Simulation summary

We ran r2SCAN+rVV10 with HSE06 band edges on a silicon-on-bismuth substitution (Si_Bi) in BiSbTe₃ [P2/m] (an ordered alloy) (remark: a charge may not be stable; a further charge may be stable; this method missed its lab check) and found that its max. stable charge state q is 1 e and its lowest stable charge state is -1 e.

When a calcium-on-gallium substitution (Ca_Ga) in zinc-blende GaP [F-43m] is calculated with DD-RSH-CAM (remark: this method missed its lab check), the max. stable charge state q is 1 e and the lowest stable charge state is -1 e.

We ran r2SCAN with HSE06 band edges on an erbium-on-strontium substitution (Er_Sr) in Aurivillius-phase SrBi₂Ta₂O₉ [Cmc2₁] (remark: a further charge may be stable; this method missed its lab check) and found that its max. stable charge state q is 1 e and its lowest stable charge state is 0.00 e.

When ruthenium at an interstitial site (Ruᵢ) in ordered In₀.₅Al₀.₅P [P-4m2] is calculated with DD-RSH-CAM (remark: a lower state may be missing; a further charge may be stable; this method missed its lab check), the max. stable charge state q is 2 e.